{"formula": "beta-Ga2O3", "sg": "C2/m", "case": "Fe on Ga's site next to interstitial H, charge 0, spin 2, on the Ga site with 6 O at a mean 2.00 Å, about C1 symmetry, nucleus: O with 3 Ga at 1.85 to 2.08 Å and 1 Fe at 2.07 Å, 2.07 Å from the atom with the most spin", "xc": "r²SCAN on HSE06 geometries", "e²qQ/h for ¹⁷O [MHz]": -3.03, "∫(ρ↑ − ρ↓) dV over the atom's Voronoi cell [electrons]": 0.061}
{"formula": "amorphous Si2N2O with 1.7 NH2, 3.4 OH and 3.4 NH per nm²", "case": "Ga atom (bonded to 3 C, and to O of the surface) of intact adsorbed GaMe3, coverage 0.85 per nm²", "xc": "r²SCAN+rVV10", "remark": "one small patch, and a learned potential made the glass; the surface is metastable, as it has a lower form", "Ga-C bond length (min) [angstrom]": 1.97, "maximum Ga–C bond length [angstrom]": 1.98, "interatomic distance of the Ga-O bond (adsorbate to substrate) [angstrom]": 2.16, "vertical position with respect to the top non-H surface atom prior to adsorption [angstrom]": 0.9}